First-principles data

a-Si3N4 with 4.3 NH2/nm² and 4.3 NH/nm², reaction C8H18O3P* + H2 → OctPO3H2 + H* at a full inhibitor layer of octylphosphonic acid (bound by OctPO3H2 + NH2* → PC8H18O3* + NH3; 4.3 per nm²), 1.16 nm² periodic slab model / r2SCAN+rVV10 (remark: its edge-sharing tetrahedra may be unusually reactive; one patch of a glass that a learned potential made; the slab has a lower form) / length of the new H-Si bond in the product 1.48 Å
dehydrated surface of amorphous SiO2 bearing strained, exposed Si centers and 1.4 free OH groups per square nanometer, reaction C6H6N* + H2 → aniline + H* at a full inhibitor layer of aniline (bound by aniline → C6H6N* + H*; 1.4 per nm²), 1.45 nm² periodic slab model / r2SCAN+rVV10 (remark: one patch of a glass that a learned potential made; the slab has a lower form) / length of the new H-Si bond in the product 1.46 Å